First-principles data

Crystal  Symmetry  System  Theory  Remark  Energy of formation [eV]
Ti<sub>4</sub>GaAlN<sub>2</sub>  No. 187  neutral titanium monovacancy (V<sub>Ti</sub>) (site 2 of 2), relative to the pure elements, supercell of 32 atoms  HSE06  doubtful: it includes the strain energy of another functional's geometry  3.3
Ti<sub>5</sub>V<sub>3</sub>C<sub>4</sub>  No. 8  neutral titanium monovacancy (v<sub>Ti</sub>) (site 2 of 5), relative to the pure elements, supercell of 36 atoms  MS-B86bl  doubtful: it includes the strain energy of another functional's geometry  5.1
Ti<sub>3</sub>WRu<sub>4</sub>  No. 166  neutral ruthenium monovacancy (V<sub>Ru</sub>) (next to 7 Ti and 1 W), relative to the pure elements, supercell of 32 atoms  PBEsol  -  1.7
CoRuP2  P21/m  neutral P-on-Ru antisite, 32-atom cell, from the pure elements  PBEsol  -  2.4